{"compound": "Mg4ZrTi5O16", "space_group": "Cm, no. 8", "method": "r²SCANh", "calculated direct gap E_g^dir [eV]": 4.19, "bandgap calculated with spin–orbit coupling (SOC) [eV]": 4.07, "crystal density [g/cm3]": 3.94, "formation energy with respect to competing phases [meV per atom]": 83}
{"compound": "Sr3Pt3Zn2", "space_group": "Cmcm, no. 63", "method": "r²SCAN", "G [GPa]": 28, "elastic modulus (E) [GPa]": 74}
{"compound": "ScAl31Sb16P16", "space_group": "C2", "method": "HSEsol", "heat of formation [eV atom⁻¹]": -0.46}
{"compound": "chalcopyrite CdSnSb2", "system": "Cu_{i} center", "method": "the study of a defect (r²SCAN+rVV10, against HSE06's band edges)", "defect formation enthalpy at mid-gap E_F under the growth conditions most favourable to the defect [eV]": 1.00, "ΔE_f of the interstitial (E_F at mid-gap, μ of the pure element) [eV]": 1.00}